[r2SCAN on r2SCAN+rVV10 geometries] Y2O3(111) (bixbyite, hydroxylated, bridging OH: 3.1 nm⁻²), surface Y atom (bonded to 5 O, and to Cl of the adsorbate; 1.5 Å below the adsorbate-free surface's top heavy atom; one of 3 alike) beside reacted SiMe3Cl (split into C3H9Si (on O) and Cl (on Y)), coverage = 0.52/nm2 (remark: other products may be lower): Bader effective charge of yttrium in the ground state = 2.21 e, Bader atomic charge q(Y) in the core-hole final state, hole charge counted = 2.51 e, full span of initial-state Y 3d5/2 XPS shifts within the set of like atoms (highest − lowest) = 0.06 eV